Simulation summary

Compound & Space group & Case & Theory & Remark & Result \\
\hline
amorphous In-Ga-Zn oxide (In:Ga:Zn = 1:3:2) & - & Zn atom (neighbours O at 1.92, 1.95, 1.98 and 2.02 Å; nearest metal Zn at 2.88 Å), defect-free, quenched sample 3 & LAK ΔSCF on r2SCAN geometries & not checked against measurements; a learned potential made the glass & Zn 2p core-level shift (CLS) from the mean Zn binding energy in the pristine film -0.07 eV \\
amorphous In-Ga-Zn oxide (In:Ga:Zn = 3:1:1) & - & Zn atom (neighbours O at 1.88, 1.96 and 1.97 Å; H at 1.68 Å; nearest metal Zn at 2.88 Å; 1.68 Å from the defect) at an O vacancy holding two H (charge 0; as two H on metals; the missing O was bonded to 3 In; nearest metals In at 2.0 Å, In at 2.2 Å, In at 2.5 Å, Zn at 2.6 Å and In at 3.6 Å) & HSE06 ΔSCF on r2SCAN geometries & not checked against measurements; a learned potential made the glass & Zn 2p core-level shift (CLS) from the mean Zn binding energy in the pristine film -0.21 eV \\
amorphous InGaZnO4 of low density (5.24 g/cm³) & - & Zn atom (neighbours O at 1.90, 1.98, 1.99 and 2.20 Å; nearest metal Zn at 3.06 Å; 2.6 Å from the defect) at interstitial H (charge +1; as a hydroxyl; nearest metals Zn at 2.6 Å, In at 2.6 Å, In at 2.7 Å, Zn at 2.9 Å and Zn at 3.1 Å) & HSE06 ΔSCF on r2SCAN geometries & not checked against measurements; a learned potential made the glass; without the cell's charged background, about 0.2 eV higher per unit of positive charge & Zn 2p core-level shift (CLS) from the mean Zn binding energy in the pristine film 0.32 eV \\
amorphous indium gallium zinc oxide with an atomic ratio of In:Ga:Zn = 5:1:6 & - & Zn atom (neighbours O at 1.95, 1.99, 2.03 and 2.05 Å; nearest metal In at 3.02 Å; 2.24 Å from the defect) at interstitial H (charge +1; as a hydroxyl; nearest metals Zn at 2.2 Å, Zn at 2.5 Å, In at 2.6 Å, In at 2.7 Å and Ga at 2.9 Å) & HSE06 ΔSCF on r2SCAN geometries & not checked against measurements; a learned potential made the glass; without the cell's charged background, about 0.2 eV higher per unit of positive charge & Zn 2p core-level shift (CLS) from the mean Zn binding energy in the pristine film 0.37 eV \\
amorphous In-Zn mixed oxide with a molar In-to-Zn ratio of 1:3 & - & Zn atom (neighbours O at 1.96, 1.99 and 2.01 Å; H at 1.78 Å; nearest metal Zn at 2.80 Å; 1.78 Å from the defect) at an O vacancy holding one H (charge +1; as H on metal; the missing O was bonded to 1 In and 3 Zn; nearest metals In at 1.9 Å, Zn at 2.0 Å, Zn at 2.0 Å, Zn at 2.3 Å and Zn at 3.4 Å) & r2SCAN ΔSCF & not checked against measurements; a learned potential made the glass; includes a lasting rearrangement of the glass; without the cell's charged background, about 0.2 eV higher per unit of positive charge & Zn 2p core-level shift (CLS) from the mean Zn binding energy in the pristine film 0.41 eV \\
amorphous indium gallium zinc oxide with an atomic ratio of In:Ga:Zn = 3:1:2 & - & Zn atom (with a share of the trapped electrons; neighbours O at 1.98, 1.99 and 2.04 Å; nearest metal Ga at 2.42 Å; 2.37 Å from the defect) at interstitial H (charge -1; as a hydroxyl; nearest metals Zn at 2.4 Å, Zn at 2.4 Å, Zn at 2.5 Å, In at 2.8 Å and In at 2.9 Å) & r2SCAN ΔSCF & not checked against measurements; a learned potential made the glass; metals trap two of the electrons, and in HSE06 such forms are almost never as stable as charge +1; without the cell's charged background, about 0.2 eV higher per unit of positive charge & Zn 2p core-level shift (CLS) from the mean Zn binding energy in the pristine film -0.16 eV \\
wurtzite ZnO & P63mc & In on Zn's site next to N on O's site, charge 0, atom: Zn with 1 N at 1.93 Å and 3 O at 1.99 to 2.00 Å, 1.9 Å from the defect & r2SCAN ΔSCF & such values missed their lab check, which had only other elements & ΔEB(Zn 2p) relative to the perfect crystal -0.43 eV; initial-state contribution to the Zn 2p core-level shift relative to the perfect crystal -0.16 eV; final-state term of the Zn 2p CLS (referenced to the defect-free bulk) -0.27 eV \\
a-Al2O3-coated a-InGaZnO4 & - & Zn atom (bonded to 4 O at 1.90 to 2.12 Å; 3.5 Å into the amorphous InGaZnO4 from the interface) in a stack & PBEsol ΔSCF on HSE06 geometries & atoms' shifts narrowly missed their lab check; one small model of the interface & ΔEB(Zn 2p) referenced to the average line position inside the a-InGaZnO4 layer -0.28 eV; initial-state Zn 2p core-level shift with respect to the average line position inside the a-InGaZnO4 -0.16 eV; screening contribution to the Zn 2p binding energy shift relative to the average in the amorphous InGaZnO4 interior -0.12 eV \\
amorphous indium gallium zinc oxide with an atomic ratio of In:Ga:Zn = 1:3:6 & - & Zn atom (neighbours O at 1.82, 1.91 and 1.94 Å; nearest metal Zn at 2.87 Å; 2.49 Å from the defect) at interstitial H (charge +1; as a hydroxyl; nearest metals Zn at 2.4 Å, Zn at 2.5 Å, Zn at 2.5 Å, Zn at 2.6 Å and Ga at 2.8 Å) & r2SCAN ΔSCF & not checked against measurements; a learned potential made the glass; without the cell's charged background, about 0.2 eV higher per unit of positive charge & Zn 2p core-level shift (CLS) from the mean Zn binding energy in the pristine film 1.15 eV \\
amorphous indium gallium zinc oxide with an atomic ratio of In:Ga:Zn = 1:1:4 & - & Zn atom (neighbours O at 1.88, 1.89 and 1.93 Å; nearest metal Ga at 2.77 Å; 2.05 Å from the defect) at an O vacancy (charge +2; the missing O was bonded to 1 In and 3 Zn; nearest metals Zn at 1.9 Å, Zn at 2.1 Å, In at 2.2 Å, Zn at 2.5 Å and Zn at 3.6 Å) & LAK ΔSCF on r2SCAN geometries & not checked against measurements; a learned potential made the glass; without the cell's charged background, about 0.2 eV higher per unit of positive charge & Zn 2p core-level shift (CLS) from the mean Zn binding energy in the pristine film 1.06 eV \\
amorphous indium gallium zinc oxide with an atomic ratio of In:Ga:Zn = 1:1:2 & - & Zn atom (neighbours O at 1.95, 1.98 and 2.07 Å; H at 1.58 Å; nearest metal Zn at 2.81 Å; 1.58 Å from the defect) at an O vacancy holding one H (charge -1; as H on metal; the missing O was bonded to 1 In and 2 Zn; nearest metals Zn at 1.6 Å, Zn at 1.9 Å, In at 2.0 Å, Zn at 3.0 Å and Zn at 3.1 Å) & LAK ΔSCF on r2SCAN geometries & not checked against measurements; a learned potential made the glass; it may ionize in a larger cell; metals trap two of the electrons, and in HSE06 such forms are almost never as stable as charge +1; without the cell's charged background, about 0.2 eV higher per unit of positive charge & Zn 2p core-level shift (CLS) from the mean Zn binding energy in the pristine film -0.08 eV \\
amorphous indium gallium zinc oxide with an atomic ratio of In:Ga:Zn = 2:2:1 & - & Zn atom (neighbours O at 1.92, 1.94, 1.97 and 1.99 Å; nearest metal Ga at 3.16 Å; 2.46 Å from the defect) at interstitial H (charge +1; as a hydroxyl; nearest metals Zn at 2.5 Å, Zn at 2.7 Å, Ga at 2.8 Å, In at 2.8 Å and In at 2.9 Å) & r2SCAN ΔSCF & not checked against measurements; a learned potential made the glass; without the cell's charged background, about 0.2 eV higher per unit of positive charge & Zn 2p core-level shift (CLS) from the mean Zn binding energy in the pristine film -0.17 eV \\
a-SiO2-coated a-InGaZnO4 & - & Zn atom (bonded to 4 O at 1.93 to 2.06 Å; 5.5 Å into the amorphous InGaZnO4 from the interface) in a stack & PBEsol ΔSCF on HSE06 geometries & atoms' shifts narrowly missed their lab check; one small model of the interface & ΔEB(Zn 2p) referenced to the average line position inside the a-InGaZnO4 layer -0.11 eV; initial-state Zn 2p core-level shift with respect to the average line position inside the a-InGaZnO4 -0.06 eV; screening contribution to the Zn 2p binding energy shift relative to the average in the amorphous InGaZnO4 interior -0.05 eV \\
amorphous In-Zn mixed oxide with a molar In-to-Zn ratio of 1:1 & - & Zn atom (neighbours O at 1.91, 1.97, 2.07 and 2.08 Å; nearest metal Zn at 2.89 Å; 2.45 Å from the defect) at interstitial H (charge +1; as a hydroxyl; nearest metals Zn at 2.5 Å, Zn at 2.6 Å, Zn at 2.6 Å, Zn at 2.7 Å and Zn at 2.7 Å) & LAK ΔSCF on r2SCAN geometries & not checked against measurements; a learned potential made the glass; the structure isn't a minimum in HSE06; includes a lasting rearrangement of the glass; without the cell's charged background, about 0.2 eV higher per unit of positive charge & Zn 2p core-level shift (CLS) from the mean Zn binding energy in the pristine film 0.22 eV \\
amorphous Ga-Zn mixed oxide with a molar Ga-to-Zn ratio of 1:2 & - & Zn atom (neighbours O at 1.92, 1.94, 2.01 and 2.02 Å; nearest metal Zn at 2.74 Å), defect-free, quenched sample 1 & HSE06 ΔSCF on r2SCAN geometries & not checked against measurements; a learned potential made the glass & Zn 2p core-level shift (CLS) from the mean Zn binding energy in the pristine film 0.35 eV \\
amorphous indium gallium zinc oxide with an atomic ratio of In:Ga:Zn = 2:1:2 & - & Zn atom (neighbours O at 1.98, 2.02 and 2.08 Å; H at 1.59 Å; nearest metal Ga at 2.78 Å; 1.59 Å from the defect) at an O vacancy holding two H (charge 0; as two H on metals; the missing O was bonded to 2 In, 1 Ga and 1 Zn; nearest metals Zn at 1.9 Å, In at 2.2 Å, Ga at 2.3 Å, In at 2.6 Å and Zn at 3.1 Å) & r2SCAN ΔSCF & not checked against measurements; a learned potential made the glass; includes a lasting rearrangement of the glass & Zn 2p core-level shift (CLS) from the mean Zn binding energy in the pristine film 0.71 eV \\